Computed values

crystal; case; functional; principal ¹⁷O hyperfine value (smallest in size) [MHz]; principal ¹⁷O hyperfine value (middle in size) [MHz]; principal ¹⁷O hyperfine value (largest in size) [MHz]; core-polarization part of the isotropic ¹⁷O hyperfine coupling [MHz]
corundum (Al2O3); Ta_i, charge +1, spin 1, about S6 symmetry, nucleus: O with 4 Al at 1.87 to 2.23 Å and 1 Ta at 2.15 Å, 2.15 Å from the atom with the most spin, mean of 6 alike; HSE06; 0.36; -3.36; 5.99; 2.13